O2* → 2 O* on EtCp-precovered Rh(111) (1.9 EtCp/nm²), 1.57 nm² surface supercell | harmonic transition-state theory on RPBE//rev-vdW-DF2 | lg(k_fwd/s⁻¹) at 200 °C 12.2 | lg(k_fwd/s⁻¹) at 300 °C 12.3 | lg(k_fwd/s⁻¹) at 400 °C 12.4 | log₁₀(k_−1/s⁻¹), reverse step, per site with θ = 1 for each reacting adsorbate, T = 300 °C -11.2